First-principles data

Crystal	Space group	Theory	Result
LaNiAu	P21/c	r2SCAN	EFG Vzz (Au) 23.7 ×10²¹ V/m²; gold electric field gradient (EFG) asymmetry parameter 0.44; size of the Au NMR quadrupolar coupling CQ 314 MHz; highest Au NQR frequency 162 MHz
Zr4PdAu	Cmmm	r2SCAN	EFG Vzz (Au) -19.7 ×10²¹ V/m²; gold electric field gradient (EFG) asymmetry parameter 0.08
C1 S3 Y8	R-3m	r2SCAN+rVV10	EFG Vzz (C) -0.11 ×10²¹ V/m²; EFG Vzz (S) 0.87 ×10²¹ V/m²; sulfur electric field gradient (EFG) asymmetry parameter 0.61; size of the S NMR quadrupolar coupling CQ 1.47 MHz; highest S NQR frequency 0.778 MHz
La2 Ni1 Y1	Pnma	r2SCAN	EFG Vzz (La) -6.51 ×10²¹ V/m²; lanthanum electric field gradient (EFG) asymmetry parameter 0.57; size of the La NMR quadrupolar coupling CQ 32.4 MHz; highest La NQR frequency 6.71 MHz; EFG Vzz (Y) -5.44 ×10²¹ V/m²; yttrium electric field gradient (EFG) asymmetry parameter 0.07
CuAu2Sn4	C2/m	r2SCAN	EFG Vzz (Au) -4.02 ×10²¹ V/m²; gold electric field gradient (EFG) asymmetry parameter 0.01
Al6 Ni5 Pt1	Cmmm	r2SCAN	EFG Vzz (Pt) 1.68 ×10²¹ V/m²; platinum electric field gradient (EFG) asymmetry parameter 0.36
Ir2 Sc3 Zn3	P-62m	r2SCAN	EFG Vzz (Ir) 21.8 ×10²¹ V/m²; iridium electric field gradient (EFG) asymmetry parameter 0.00
Pt1 Sn1 Sr1	C2/m	r2SCAN	EFG Vzz (Pt) 30.4 ×10²¹ V/m²; platinum electric field gradient (EFG) asymmetry parameter 0.54
O10 Os2 Sm3	P-1	r2SCAN	EFG Vzz (Os) -17.4 ×10²¹ V/m²; osmium electric field gradient (EFG) asymmetry parameter 0.80; size of the Os NMR quadrupolar coupling CQ 361 MHz; highest Os NQR frequency 199 MHz
Ir9 Ta2 Ti1	P4/mmm	r2SCAN	EFG Vzz (Ta) -0.70 ×10²¹ V/m²
Mo1 Pt2 V1	P4/mmm	r2SCAN	EFG Vzz (V) 0.16 ×10²¹ V/m²; size of the V NMR quadrupolar coupling CQ 0.197 MHz; highest V NQR frequency 0.042 MHz; EFG Vzz (Mo) -0.80 ×10²¹ V/m²
Gd1 Os1 Rh1 Si2	I-4m2	r2SCAN	EFG Vzz (Os) 4.96 ×10²¹ V/m²; osmium electric field gradient (EFG) asymmetry parameter 0.00
Ni3 Pt1	Imm2	r2SCAN	EFG Vzz (Pt) -7.72 ×10²¹ V/m²; platinum electric field gradient (EFG) asymmetry parameter 0.49
Cu1 H6 Ir1 Na2	P-3m1	r2SCAN	EFG Vzz (Ir) 2.73 ×10²¹ V/m²; iridium electric field gradient (EFG) asymmetry parameter 0.00
Ba6AuBi2I3	C2/m	r2SCAN+rVV10	EFG Vzz (Au) 46.3 ×10²¹ V/m²; gold electric field gradient (EFG) asymmetry parameter 0.13; size of the Au NMR quadrupolar coupling CQ 613 MHz; highest Au NQR frequency 307 MHz
Ag2 Ir1 Mg8	C2/m	r2SCAN	EFG Vzz (Ir) -6.74 ×10²¹ V/m²; iridium electric field gradient (EFG) asymmetry parameter 0.31; size of the Ir NMR quadrupolar coupling CQ 133 MHz; highest Ir NQR frequency 67.5 MHz
Ca1 Cl8 Ga2 Hg1	R-3	r2SCAN+rVV10	EFG Vzz (Hg) 1.65 ×10²¹ V/m²; mercury electric field gradient (EFG) asymmetry parameter 0.00; size of the Hg NMR quadrupolar coupling CQ 15.4 MHz; highest Hg NQR frequency 7.70 MHz
Au1 Gd1 La2 O6	P-1	r2SCAN	EFG Vzz (Au) 12.9 ×10²¹ V/m²; gold electric field gradient (EFG) asymmetry parameter 0.15; size of the Au NMR quadrupolar coupling CQ 171 MHz; highest Au NQR frequency 85.9 MHz
La2 Pt1 Si2	C2/m	r2SCAN	EFG Vzz (Pt) 41.9 ×10²¹ V/m²; platinum electric field gradient (EFG) asymmetry parameter 0.21
Au1 Ca1 Ga1 In1	Cmc21	r2SCAN	EFG Vzz (Au) -8.29 ×10²¹ V/m²; gold electric field gradient (EFG) asymmetry parameter 0.36
Al11 Ir1 Y1	C2/m	r2SCAN	EFG Vzz (Ir) 5.21 ×10²¹ V/m²; iridium electric field gradient (EFG) asymmetry parameter 0.24; size of the Ir NMR quadrupolar coupling CQ 103 MHz; highest Ir NQR frequency 51.9 MHz
Ba3 Ga9 Pt2	Immm	r2SCAN	EFG Vzz (Pt) 17.6 ×10²¹ V/m²; platinum electric field gradient (EFG) asymmetry parameter 0.05
Sc2HfIr3	Cmmm	r2SCAN	EFG Vzz (Hf) -6.61 ×10²¹ V/m²; hafnium electric field gradient (EFG) asymmetry parameter 0.54
PdPt2Cu6	R-3m	r2SCAN	EFG Vzz (Pt) -12.5 ×10²¹ V/m²; platinum electric field gradient (EFG) asymmetry parameter 0.00
Au1 Fr5 H4	Immm	r2SCAN+rVV10	EFG Vzz (Au) 2.24 ×10²¹ V/m²; gold electric field gradient (EFG) asymmetry parameter 0.20; size of the Au NMR quadrupolar coupling CQ 29.6 MHz; highest Au NQR frequency 14.9 MHz
Ac1 Li1 Mg1 Pt2	I-4m2	r2SCAN	EFG Vzz (Pt) -26.6 ×10²¹ V/m²; platinum electric field gradient (EFG) asymmetry parameter 0.42
LaPtAuSn2	P21/m	r2SCAN	EFG Vzz (Au) -13.3 ×10²¹ V/m²; gold electric field gradient (EFG) asymmetry parameter 0.11; size of the Au NMR quadrupolar coupling CQ 175 MHz; highest Au NQR frequency 87.9 MHz
Au2 La8 Pt1	C2/m	r2SCAN	EFG Vzz (Pt) -9.54 ×10²¹ V/m²; platinum electric field gradient (EFG) asymmetry parameter 0.75; EFG Vzz (Au) 23.3 ×10²¹ V/m²; gold electric field gradient (EFG) asymmetry parameter 0.37; size of the Au NMR quadrupolar coupling CQ 308 MHz; highest Au NQR frequency 157 MHz
Au1 Ge3 La1	Cmcm	r2SCAN	EFG Vzz (Au) -7.08 ×10²¹ V/m²; gold electric field gradient (EFG) asymmetry parameter 0.03
Ni1 Pt2 Y3 Zn3	P-62m	r2SCAN	EFG Vzz (Pt) 25.1 ×10²¹ V/m²; platinum electric field gradient (EFG) asymmetry parameter 0.00
Hg1 K1 Na1 Se2	P2/c	r2SCAN+rVV10	EFG Vzz (Hg) -72.0 ×10²¹ V/m²; mercury electric field gradient (EFG) asymmetry parameter 0.07; size of the Hg NMR quadrupolar coupling CQ 674 MHz; highest Hg NQR frequency 337 MHz
SrAg3Au	I4mm	r2SCAN	EFG Vzz (Au) -27.6 ×10²¹ V/m²; gold electric field gradient (EFG) asymmetry parameter 0.00